Crystal & Space group & System & lab value & Theory & Result \\
\hline
Si3C4 & Pbam & - & - & r2SCAN+rVV10 & optical transmission window width above the lowest-energy plasmon 3.68 eV; energy width of the hyperbolic regime 0.95 eV; C* (CIE L*C*h) 3; perceptual lightness L* 49; a* -1; b* color value (+ yellow, − blue) -3 \\
B2 RuSc & - & - & density 7.4 g/cm³ (B2) & DFT (r2SCAN) & density 7.43 g cm⁻³; formation energy with respect to competing phases -39 meV/atom; density of states at the Fermi energy 0.73 per eV per atom \\
RuVLiSi & P4/nmm & - & - & DFT (r2SCAN) & elastic shear modulus 71 GPa; elastic modulus (E) 163 GPa \\
K8CsBr & P3m1 & (01-15) surface & - & r2SCAN+rVV10 & E_surf 0.14 J m⁻² \\
Pt3LaSe4 & Pm-3n & - & - & r2SCAN, at 300 K with vibrations & r2SCAN volume at 300 K including vibrational effects 22.07 A^3/atom \\
Ta23HfC12 & P3m1 & - & - & DFT (r2SCAN) & heat of formation -0.70 eV atom⁻¹ \\
IrRu3Sn6LaTe6 & R-3 & - & - & DD-RSH-CAM with spin-orbit coupling & calculated energy band gap 0.39 eV \\
rock-salt InTe & - & - & - & r2SCAN+rVV10 & spin polarization of the current (negative for minority spin) 0.00 %; root-mean-square band velocity at E_F 11.09 10⁵ m/s; smallest unscreened plasma frequency for any polarisation direction 6.77 eV; resistivity scaling figure of merit ρ_0 × λ 12.0 10⁻¹⁶ Ω m²; minimum ρλ over the transport axes 12.0 10⁻¹⁶ Ω m²; resistivity–mean free path product along the least favorable axis 12.0 10⁻¹⁶ Ω m² \\
Pa3O8 & P-62m & - & - & DFT (r2SCAN) & incompressibility 176 GPa \\
FeTcTi2 & Fm-3m & - & - & DFT (r2SCAN) & elastic shear modulus 78 GPa; elastic modulus (E) 203 GPa \\
TiCaO3 & R-3c & - & TiCaO3 (orthorhombic perovskite, Pnma): smallest direct gap 3.5 eV (Gamma-Gamma, approximate), density 4.03 g/cm³ & r2SCANh & calculated lowest direct bandgap 3.64 eV; density 4.06 g cm⁻³ \\
Al3CsTe5 & P2_1/c & - & - & r2SCAN+rVV10 with independent particles and HSE06's gap & V_d 9.6 \\